Computed values

With rev-vdW-DF2, we obtain for the TaN(10-11) surface reaction Ta(NH)Br2* → TaNBr2* + H* (ε phase, N-terminated slab) (remark: this method missed its lab check) a transition-state energy relative to the adsorbed reactant of 1.01 eV.
Calculations on the reaction Ru(PhEt)(chd)* → Ru(cyclo[CH2CHCHCHCHCH])(PhEt)* + H* on Ru(0001) precovered with 1.3 PhEt per nm² (1.59 nm² cell, PhEt: ethylbenzene, chd: 1,3-cyclohexadiene) with RPBE//rev-vdW-DF2 (remark: the reactant is unbound in this method, so this means little) yield a transition-state energy relative to the adsorbed reactant of 0.55 eV.
Calculations on H2O* → OH* + H* on Mo(110) already carrying 6.2 × 10¹⁴ Br adatoms/cm² (1.12 nm² cell) with rev-vdW-DF2 (remark: this method missed its lab check on clean surfaces' barriers) yield a transition-state energy relative to the adsorbed reactant of 0.59 eV, a reverse activation energy relative to the separately adsorbed products of 1.73 eV and a coverage-induced shift of the transition-state energy from its clean-surface value, both relative to the gas phase of 0.23 eV.
With rev-vdW-DF2, we obtain for the reaction Al(N(CH3)2)2Cl* → Al(N(CH3)2)Cl* + N(CH3)2* on Al-terminated θ-CuAl2(001) (remark: this method missed its lab check) a transition-state energy relative to the adsorbed reactant of 0.56 eV and an apparent activation energy relative to the gas-phase reactant of -2.24 eV.
With r2SCAN+rVV10//rev-vdW-DF2, we obtain for CHC(C)O(a) → CCO(a) + CH(a) on the rhodium (211) surface (remark: the same calculation in rev-vdW-DF2 missed its lab check; the slab's lower magnetic state isn't used) a transition-state energy relative to the adsorbed reactant of 0.96 eV.
With RPBE//rev-vdW-DF2, we obtain for the H-transfer step from adsorbed CHCH2OH to the Co(0001) surface, CHCH2OH* → CCH2OH* + H* a transition-state energy relative to the adsorbed reactant of 0.18 eV.
Calculations on the dissociation of CH2C* into CH2* and C* on Ni-terminated δ-Ni2Si(100) (lattice parameters b < a < c) with optB88-vdW//rev-vdW-DF2 (remark: the same calculation in rev-vdW-DF2 missed its lab check) yield a transition-state energy relative to the adsorbed reactant of 1.67 eV.
Calculations on the reaction TiCpCl3* → Ti(cyclo[CCHCHCHCH])Cl3* + H* on Si-terminated C54-TiSi2(111) precovered with 8.8 Cl per nm² (1.36 nm² cell) with rev-vdW-DF2 (remark: this method missed its lab check on clean surfaces' barriers; the surface itself rearranges; the layer rearranges into a lower form than its reference; the barrier may be too high, as the path starts above the reactants' lowest state; counts from the reactant's rearranged layer; the top may be too high, as its layer is in a higher form than the reactant's; the search may have missed a lower arrangement of the layer; may include a further rebuilding of the surface) yield a transition-state energy relative to the adsorbed reactant of 2.50 eV.
Calculations on Ti(HBr)(NH)* → Ti(NH)* + HBr* on N/Ti-terminated TiN(100) with rev-vdW-DF2 (remark: this method missed its lab check; freeing the products takes more than this barrier; a reactant or product has no intact minimum) yield a transition-state energy relative to the adsorbed reactant of 0.40 eV.
Calculations on the fragmentation of adsorbed SiF3N(CH3)2 into N(CH3)2 and SiF3 adspecies on Si-terminated t-MoSi2(112) with optB88-vdW//rev-vdW-DF2 (remark: the same calculation in rev-vdW-DF2 missed its lab check) yield a transition-state energy relative to the adsorbed reactant of 0.66 eV and an apparent activation energy relative to the gas-phase reactant of -0.23 eV.
Calculations on CH3CH2CH2CH* → CH3CH2CH2C* + H* on Al/Ir-terminated IrAl(110) with RPBE//rev-vdW-DF2 yield a transition-state energy relative to the adsorbed reactant of 0.59 eV.
With rev-vdW-DF2, we obtain for the decomposition of adsorbed NiO(acac) to adsorbed Ni(acac) and an adsorbed O atom on Ni(111) (acac: acetylacetonate) (remark: this method missed its lab check) a transition-state energy relative to the adsorbed reactant of 0.34 eV.